Simulation summary

HSE06 hybrid DFT run on Ba4Ag2Ga (R-3m, no. 166), neutral Ag on the Ga site, 28-atom cell finished: electronic density of states near the Fermi level (within about 0.4 eV) = 0.677 states/eV per atom
r2SCAN meta-GGA run on PdS (101) surface (P42/mmc, no. 131), 9.1 Å film finished: specific surface energy = 0.75 J/m^2
DFT (PBEsol) run on gamma′-Ni3Al (Pm-3m, no. 221), Mn at the Al position, 1 in 8 finished: electronic density of states near the Fermi level (within about 0.4 eV) = 1.000 states/eV per atom, spin polarization P close to the Fermi level = -9.95 %, total spin magnetic moment of the cell = 7.845 Bohr magnetons, maximum spin magnetic moment on a single atom = 2.640 Bohr magnetons
r2SCAN+D3(BJ)-ATM run on Sr2ScO3F (P4/nmm, no. 129) finished: effective mass of electrons = 0.48 m₀
WC run on K2YSbS4 (P2/m), neutral Y-on-K antisite (site 1 of 2), 32-atom cell, from the pure elements (remark: doubtful: it includes the strain energy of another functional's geometry) finished: E_f = 0.32 eV
HSE06 hybrid DFT run on Ca6IrAg5 (C2/m, no. 12), Pt at the Ag position (next to 8 Ca), 1 in 15 finished: ΔE_sub = -1.36 eV
r2SCAN+D4 run on Cd4Zn3S6Se (R3m, no. 160), neutral native Cd interstitial, 42-atom cell finished: calculated widest DOS gap near the Fermi level EF = 1.179 eV, calculated HOMO-LUMO energy gap ΔEHL = 1.179 eV
DFT (PBEsol) run on SnGe5 (010) surface (P21/m, no. 11), 4.1 Å film, hydrogen-capped finished: ionization potential = 4.86 eV
PET-OMat-S (machine-learned potential) run on Ga2SiS (I-42d) finished: volume per atom = 22.3 Å³ per atom
r2SCAN meta-GGA run on ZrNi2Si2 (I4/mmm, no. 139), As at the Ni position, 1 in 10 finished: lattice constant a = 3.754 Å, c lattice constant = 9.797 Å, average distance from the dopant site to its 4 nearest neighbors = 2.453 Å, volumetric strain based on volume per atom = 1.811 %
HSE06 hybrid DFT run on ScGe (001) surface (Pnma, no. 62), 10.8 Å film finished: calculated band gap = 0.00 eV
rVV10 run on Zr2Ti2Se5Te3 (P1), As substituting for Te (site 2 of 3), 1 in 9 finished: lattice constant a = 6.544 Å, b-axis lattice constant = 7.396 Å, c lattice constant = 7.403 Å, average distance from the dopant site to its 3 nearest neighbors = 2.648 Å, volumetric strain based on volume per atom = -0.993 %
r2SCAN meta-GGA run on La2NiAu3Ge4 (P-4m2, no. 115), neutral Ge vacancy defect (site 1 of 3), 30-atom cell, from the pure elements finished: E_f = 0.26 eV
PET-OMat-S (machine-learned potential) run on CuCd2GaTe2S2 (C2) finished: E_f = -0.45 eV per atom
r2SCAN+rVV10 run on L12 NbRu3 (Pm-3m), Re substituting for Nb, 1 in 8 finished: electronic density of states near the Fermi level (within about 0.4 eV) = 0.986 states/eV per atom
HSE06 hybrid DFT run on ScVO4 (Cmcm, no. 63) finished: E_f = -3.06 eV per atom